DFT results

r²SCAN gives Ta$_{4}$AlB$_{10}$ (tantalum aluminum boride) [#191] an EFG V$_{zz}$ (Al) of 0.85 ×10²¹ V/m², an EFG asymmetry parameter η at the Al site of 0.00, a magnitude of the Al quadrupole coupling constant of 3.00 MHz and a highest Al NQR frequency of 0.900 MHz.
r2SCAN+rVV10 predicts that KNiPaTe$_{3}$ (potassium nickel protactinium telluride) [#11] has a Ni 3d projected DOS at the Fermi level (states/eV per Ni atom) of 0.21, a Pa 6d projected DOS at the Fermi level (states/eV per Pa atom) of 0.24, a Pa 5f projected DOS at the Fermi level (states/eV per Pa atom) of 1.28, a Te 5s projected DOS at the Fermi level (states/eV per Te atom) of 0.002 and a Te 5p projected DOS at the Fermi level (states/eV per Te atom) of 0.057.
r²SCAN gives BaGe$_{7}$P$_{12}$ [#148] an E(VB) − E(VB−1) of 0.45 eV.
r²SCAN gives ZnIn$_{2}$ intermetallic [#140] an average QTAIM atomic volume of Zn of 17.3 Å3 and an average QTAIM atomic volume of In of 24.5 Å3.
r²SCAN predicts that Ir3PtGe4 [Pm] has a Fermi-level density of states g(E$_{F}$) in the presence of SOC of 0.32 per eV per atom.
r2SCAN+U gives KTl2CeBr6 [P21/c] a magnetization M of 0.10 μ_B/atom.
r2SCAN+rVV10 gives C28H38Cl2Cu2N2P2PtS2 [P-1] a shortest Pt–C bond length of 1.98 angstrom and a shortest Cu–Cl bond length of 2.27 angstrom.
r²SCAN predicts that LaAg$_{2}$Al$_{2}$ intermetallic [#129] (remark: metallic, and in good metals electrons carry most of the heat) has a bulk modulus divided by modulus of rigidity of 2.43, a speed of sound (longitudinal) of 4.49 km/s, a transverse sound velocity of 2.32 km/s, a mean acoustic wave velocity of 2.59 km/s, a T$_{D}$ of 278 K and a κ$_{ph}$,min of 0.66 W/(m K).
r2SCAN+rVV10 predicts that C$_{8}$H$_{6}$EuNO$_{8}$ [#2] has a hole eff. mass (15° from [101]) of 3.2 mₑ, a hole effective mass m$_{h}$* at 11° from [010] of 10 mₑ and a hole eff. mass (12° from [1$\bar{1}$$\bar{1}$]) of 34 mₑ.
r²SCAN gives Li3Al2 [R-3m] a computed energy gap of 0.00 eV.
r²SCAN gives V$_{2}$Co$_{3}$B$_{2}$ (vanadium cobalt boride) [#65] an unscreened Drude plasma frequency ħω_p of 3.51 eV, a lowest bare plasma energy over all polarisations of 2.91 eV, a ħω of the lowest plasmon of 21.93 eV, a total solar absorptance of an opaque surface of 39 %, a luminous transmittance of a 10 nm thick film of 15 % and a width of the hyperbolic region of 0.00 eV.
r²SCAN gives HfZr$_{2}$Sn$_{4}$Sb$_{2}$ (hafnium zirconium tin antimonide) [#5] a Fermi-level density of states g(E$_{F}$) in the presence of SOC of 0.33 per eV per atom.
r²SCAN gives TbNiAl4 [Cmcm] an ε$_{2}$ at 0.5 eV excluding the intraband (Drude) term of 55, an ε$_{2}$ at 0.75 eV excluding the intraband (Drude) term of 46, an ε$_{2}$ at 1 eV excluding the intraband (Drude) term of 33, an ε$_{2}$ at 1.25 eV excluding the intraband (Drude) term of 31, an ε$_{2}$ at 1.5 eV excluding the intraband (Drude) term of 30 and an ε$_{2}$ at 2 eV excluding the intraband (Drude) term of 23.
r²SCAN gives Sc$_{4}$Ru$_{2}$CuAl intermetallic [#166] (remark: metallic, and in good metals electrons carry most of the heat) a bulk modulus divided by modulus of rigidity of 2.72, a speed of sound (longitudinal) of 5.61 km/s, a transverse sound velocity of 2.79 km/s, a mean acoustic wave velocity of 3.13 km/s, a T$_{D}$ of 361 K and a κ$_{ph}$,min of 0.94 W/(m K).
r²SCAN gives Cu4Au4Ga [I4/mmm] an average imaginary part of the interband relative permittivity (800–2500 nm) of 32.
r2SCAN+rVV10 predicts that K$_{3}$LaCl$_{6}$ (potassium lanthanum chloride) [#14] has an atomic volume of 31.6 Å^3/atom.